First-principles data

[PET-OMAD-S (machine-learned potential)] monoclinic Bi8In7Hf (#5), two dopants in close proximity: E_int of the pair (< 0 for attraction) = -0.404 eV
[HSEsol] tetragonal ZnRh4Ge2 (#123), neutral point defect V_Rh, 28-atom supercell: density of states within about 0.4 eV of the Fermi energy = 0.266 states/eV per atom
[DFT (r2SCAN)] Cu4Al3 (R-3), neutral Cu-on-Al antisite, 28-atom cell: average outward movement of the atoms coordinating the defect site = -0.010 Å, largest displacement magnitude among host-lattice atoms = 0.075 Å
[DFT (r2SCAN)] rhombohedral Bi2AgPtO6 (#146), point defect N_O (4-fold site), 1/18 substitution: energy of substitution = 3.2 eV
[DFT-LDA] monoclinic RbSb (#14), point defect S_Sb (8-fold site), 1/16 substitution: total spin magnetic moment of the cell = 1 μB, maximum local spin moment = 0.448 μB
[SOGGA] tetragonal Al4Zn4Mg5(101) slab (#87), film thickness 3.8 Å: electron work function = 3.7 eV
[hybrid DFT (HSE06)] wolframite-type WMgO4 (#13), point defect Sr_W, 1/8 substitution: calculated widest gap in the density of states around EF = 2.600 eV, calculated energy of the lowest unoccupied state relative to the highest occupied state = 2.600 eV, total spin magnetic moment of the cell = 4 μB, maximum local spin moment = 0.842 μB; vs experimental value: undoped WMgO4 (wolframite, P2/c): band gap 4.06 eV (direct, optical absorption)
[PBEsol+DMFT] monoclinic PtMnSe4 (#12) (remark: not the ground state): max. long-lived d moment (PM state) = 3.530 μB, maximum equal-time d-shell moment = 3.727 μB
[hybrid DFT (HSE06)] tetragonal Ir2Mo(001) slab (#141), film thickness 11.5 Å: electron work function = 5.1 eV
[TM] monoclinic Au6Pd2Cr(001) slab (#12), film thickness 12.1 Å (remark: not the ground state): calculated band gap Eg = 0.0 eV
[DFT (r2SCAN)] tetragonal Ga2Ru2LaB (#123), point defect Sn_Ga, 1/8 substitution: energy of substitution = 0.5 eV
[DFT (PBEsol)] tetragonal SnCs2Br2Cl4 (#139), point defect I_Br, 1/8 substitution: energy of substitution = 0.5 eV
[DFT (PBEsol)] Mn6ZnGeN2 (P4/mmm), neutral N vacancy, 40-atom cell: density of states within about 0.4 eV of the Fermi energy = 0.817 states/eV per atom, spin polarization near the Fermi level = -16.35 %, total spin magnetic moment of the cell = 28.99 μB, maximum local spin moment = 1.619 μB
[DFT (r2SCAN)] tetragonal ZnCu2I4 (#121): hole eff. mass (directional harmonic avg.) = 0.698 mₑ
[hybrid DFT (HSE06)] orthorhombic Nb2Si25C27 (#44), two dopants in close proximity (remark: doubtful: it includes the strain energy of another functional's geometry): E_int of the pair (< 0 for attraction) = -1.018 eV
[DFT (PBEsol)] trigonal Zn2Au2LaMg (#164): volume per atom = 20 Å³ per atom
[PET-OMat-S+D3(BJ) (machine-learned potential)] KLaS2 (R-3m), Y substituting for La, 1 in 7: energy of substitution = 0.0 eV
[r2SCAN+SOC] hexagonal ZrSc3 (#187), point defect Hf_Zr, 1/9 substitution: density of states within about 0.4 eV of the Fermi energy = 1.512 states/eV per atom
[DFT (r2SCAN)] cubic MoWTaTi (#216), point defect Re_Mo, 1/8 substitution: density of states within about 0.4 eV of the Fermi energy = 1.106 states/eV per atom
[PET-OMat-S (machine-learned potential)] tetragonal Al2CuNiIr2Ti2 (#115), neutral point defect Ir_Ti, relative to the pure elements, supercell of 32 atoms: formation enthalpy = 1.6 eV
[DFT (PBEsol)] orthorhombic Ba5P4(001) slab (#64), film thickness 8.3 Å: calculated lowest direct band-gap energy E_dir = 1.011 eV
[rev-vdW-DF2] 1T-SnS2, atomically thin sheet, 1-layer-thick film: average electron effective mass = 0.38 mₑ
[DFT (PBEsol)] FePdP (P4/nmm), (100) surface, 9.0 Å film: γ_surf = 1.9 J/m^2
[hybrid DFT (HSE06)] tetragonal BiCaO2I(100) slab (#107), film thickness 9.9 Å: average nearest-neighbor distance = 2.410 Å, slab thickness d between the centres of the outermost atoms = 8.031 Å, shortest interatomic contact = 2.066 Å